Relaxed structures from a DFT study of Ti(N(CH3)2)4 adsorbed on Si-terminated C54-TiSi2(111) precovered with 13.2 H per nm²

They can include metastable forms and reference structures, such as a clean host or a free molecule. Learned potentials proposed many of the starting structures, and made any amorphous part.

A slab (C8H48N4Si64Ti33), relaxed in rev-vdW-DF2 with the first 40 atoms held:
157
Lattice="13.9682 0 0 -5.9337 13.0041 0 0 0 27.5" pbc="T T F"
Si 10.981 0.555 6
Si 1.509 2.181 6
Si 6.006 3.806 6
Si 10.502 5.432 6
Si 1.03 7.057 6
Si 5.526 8.683 6
Si -3.946 10.308 6
Si 0.551 11.934 6
Si 8.08 1.548 6.934
Si -1.392 3.174 6.934
Si 3.104 4.799 6.934
Si 7.601 6.425 6.934
Si -1.871 8.05 6.934
Si 2.625 9.676 6.934
Si 7.122 11.301 6.934
Si -2.35 12.927 6.934
Ti 13.449 0.798 7.256
Ti 3.977 2.423 7.256
Ti 8.473 4.049 7.256
Ti -0.999 5.674 7.256
Ti 3.498 7.3 7.256
Ti 7.994 8.925 7.256
Ti -1.478 10.551 7.256
Ti 3.019 12.176 7.256
Ti 6.051 0.165 8.19
Ti 10.548 1.791 8.19
Ti 1.076 3.416 8.19
Ti 5.572 5.042 8.19
Ti 10.068 6.667 8.19
Ti 0.597 8.293 8.19
Ti 5.093 9.918 8.19
Ti -4.379 11.544 8.19
Si 1.948 1.04 8.512
Si 6.445 2.666 8.512
Si 10.941 4.291 8.512
Si 1.469 5.917 8.512
Si 5.965 7.542 8.512
Si -3.506 9.168 8.512
Si 0.99 10.793 8.512
Si 5.486 12.419 8.512
Si 8.509 0.441 9.418
Si 12.999 2.078 9.425
Si 3.53 3.689 9.418
Si 8.048 5.297 9.406
Si -1.47 6.959 9.429
Si 3.054 8.594 9.436
Si 7.572 10.182 9.402
Si -1.961 11.849 9.433
Si 4.315 1.297 9.701
Si 8.82 2.925 9.704
Si -0.633 4.553 9.736
Si 3.847 6.198 9.729
Si 8.355 7.787 9.715
Si -1.131 9.428 9.684
Si 3.357 11.078 9.708
Si 7.864 12.684 9.703
Si -3.994 10.424 10.527
Si 1.434 2.242 10.597
Si 10.506 5.543 10.603
Si 1.028 7.176 10.575
Si 0.469 12.031 10.564
Si 10.91 0.621 10.719
Si 5.886 3.885 10.735
Si 5.519 8.744 10.73
Ti 6.728 1.487 10.904
Ti 6.35 6.359 10.928
Ti 5.858 11.229 10.941
Ti 1.292 9.664 11.01
Ti 11.325 3.121 11.076
Ti 1.901 4.758 11.053
Ti -3.145 8.044 11.06
Ti -3.582 12.886 11.217
Ti 13.331 0.848 11.941
Ti 3.82 2.437 11.908
Ti 7.93 8.877 11.95
Ti 8.313 4.003 11.972
Ti -1.1 5.657 12
Ti 3.46 7.427 12.014
Ti -1.55 10.54 11.955
Ti 2.993 12.239 12.026
Si 9.07 1.708 12.103
Si 8.733 6.491 12.105
Si -0.663 8.182 12.098
Si 3.786 9.938 12.053
Si 8.249 11.389 12.085
Si 4.894 0.06 12.232
Si -0.082 3.38 12.259
Si 4.343 5.051 12.268
H 12.279 2.325 12.529
H 2.862 3.916 12.532
Si 1.178 6.488 12.856
Si -3.844 10.21 13.052
Si 0.694 11.511 13.083
H 8.548 0.587 13.237
Si 6.287 2.517 13.176
Si 10.572 4.621 13.187
Si 6.052 7.246 13.237
H 8.732 7.66 13.238
H 3.474 8.868 13.189
Si 5.643 12.153 13.248
Si 1.508 1.909 13.336
H 8.849 2.828 13.329
H -2.548 5.974 13.32
H 3.212 10.928 13.306
H 0.552 0.599 13.4
H 6.91 3.974 13.417
H -0.697 4.391 13.389
H 6.658 8.708 13.499
H 12.336 0.508 13.576
H 4.759 2.769 13.577
H 2.304 7.372 13.578
H 4.23 12.737 13.554
H 4.559 7.555 13.653
H -1.419 10.021 13.689
H 4.504 5.017 13.771
H 6.688 1.872 14.474
H 6.412 6.566 14.53
H 0.883 8.935 14.538
H 10.791 4.088 14.591
H 5.875 11.437 14.553
H 4.554 0.6 14.859
H 1.49 1.98 14.862
H -1.492 7.883 14.945
H 2.377 9.863 14.855
N 0.573 11.003 14.934
N -3.781 10.223 14.966
H 10.23 8.09 15.076
C 1.318 9.741 15.145
H -4.342 12.279 15.113
H 8.261 11.125 15.159
H 8.622 8.814 15.317
Ti -1.602 10.618 15.414
C 9.7 8.94 15.526
C -4.664 11.297 15.483
H 6.723 0.022 15.577
H 2.292 12.073 15.602
C 1.204 12.034 15.792
C 4.201 0.583 15.9
H 3.232 1.115 15.934
C -1.251 7.856 16.022
H -0.247 7.402 16.118
H 1.286 9.455 16.208
N -1.872 12.225 16.378
H 4.922 1.152 16.52
H -1.979 7.182 16.512
H 9.854 8.921 16.618
N -1.283 9.189 16.612
H -4.647 11.304 16.585
H 1.037 11.794 16.856
C -2.39 12.198 17.739
H -3.297 12.825 17.816
C -0.896 9.172 18.01
H 0.06 8.63 18.139
H -2.66 11.181 18.054
H -0.761 10.189 18.4
H -1.647 12.601 18.454
H -1.651 8.653 18.632

A slab (H24Si64Ti32), relaxed in rev-vdW-DF2 with the first 40 atoms held:
120
Lattice="13.9682 0 0 -5.9337 13.0041 0 0 0 27.5" pbc="T T F"
Si 10.981 0.555 6
Si 1.509 2.181 6
Si 6.006 3.806 6
Si 10.502 5.432 6
Si 1.03 7.057 6
Si 5.526 8.683 6
Si -3.946 10.308 6
Si 0.551 11.934 6
Si 8.08 1.548 6.934
Si -1.392 3.174 6.934
Si 3.104 4.799 6.934
Si 7.601 6.425 6.934
Si -1.871 8.05 6.934
Si 2.625 9.676 6.934
Si 7.122 11.301 6.934
Si -2.35 12.927 6.934
Ti 13.449 0.798 7.256
Ti 3.977 2.423 7.256
Ti 8.473 4.049 7.256
Ti -0.999 5.674 7.256
Ti 3.498 7.3 7.256
Ti 7.994 8.925 7.256
Ti -1.478 10.551 7.256
Ti 3.019 12.176 7.256
Ti 6.051 0.165 8.19
Ti 10.548 1.791 8.19
Ti 1.076 3.416 8.19
Ti 5.572 5.042 8.19
Ti 10.068 6.667 8.19
Ti 0.597 8.293 8.19
Ti 5.093 9.918 8.19
Ti -4.379 11.544 8.19
Si 1.948 1.04 8.512
Si 6.445 2.666 8.512
Si 10.941 4.291 8.512
Si 1.469 5.917 8.512
Si 5.965 7.542 8.512
Si -3.506 9.168 8.512
Si 0.99 10.793 8.512
Si 5.486 12.419 8.512
Si 8.532 0.424 9.424
Si 13.03 2.045 9.444
Si 8.018 5.297 9.427
Si -1.468 6.919 9.423
Si 3.039 8.579 9.428
Si 7.591 10.174 9.428
Si -1.913 11.813 9.421
Si 3.511 3.675 9.465
Si 8.82 2.913 9.697
Si -0.659 4.526 9.697
Si 3.84 6.163 9.729
Si 8.315 7.776 9.688
Si -1.146 9.415 9.697
Si 3.382 11.046 9.717
Si 7.897 12.663 9.724
Si 4.358 1.281 9.751
Si 0.947 7.158 10.521
Si 0.524 12.05 10.627
Si 10.982 0.63 10.686
Si 1.517 2.234 10.731
Si 5.95 3.888 10.713
Si 10.437 5.491 10.682
Si 5.429 8.771 10.679
Si -4.041 10.326 10.81
Ti 6.825 1.534 10.946
Ti 11.273 3.121 10.962
Ti 1.762 4.777 11.047
Ti 6.266 6.376 10.964
Ti -3.165 7.961 10.971
Ti 5.884 11.258 10.965
Ti 1.327 9.639 11.096
Ti -3.54 12.819 11.112
Ti 13.397 0.848 11.942
Ti 8.369 4.101 11.934
Ti -1.165 5.718 11.91
Ti 3.374 7.424 11.949
Ti 7.799 8.934 11.939
Ti -1.51 10.646 11.886
Ti 2.974 12.274 11.92
Si 9.253 1.778 12.006
Ti 3.935 2.431 11.986
Si -0.301 3.358 12.02
Si 4.201 5.007 12.046
Si 8.698 6.628 11.991
Si 3.822 10.005 12.092
Si -0.845 8.278 12.224
Si 4.983 0.105 12.273
Si 8.214 11.462 12.278
H 2.399 8.908 12.513
H -2.931 11.786 12.523
Si 1.012 6.674 12.844
Si 6.458 2.559 13.245
Si 10.894 4.199 13.231
Si 5.872 7.422 13.23
Si 0.765 11.176 13.206
Si 5.515 12.36 13.228
Si 1.975 0.959 13.314
H 6.48 8.892 13.399
H -1.336 9.389 13.364
H 1.728 12.417 13.406
H 12.116 0.792 13.453
H 0.472 1.522 13.491
H 2.645 2.399 13.513
H 4.969 3.084 13.531
H 7.131 3.995 13.483
H 9.405 4.757 13.482
H -2.397 5.635 13.456
H 4.398 8.042 13.473
H 4.016 12.941 13.45
H 2.354 7.133 13.616
H 8.712 8.762 13.706
Si 8.796 10.259 14.191
H 6.755 1.902 14.559
H 11.149 3.553 14.558
H 6.104 6.85 14.596
H -3.73 10.36 14.566
H 0.871 10.64 14.614
H 5.726 11.729 14.57
H 2.177 0.356 14.673
H 7.916 10.3 15.395
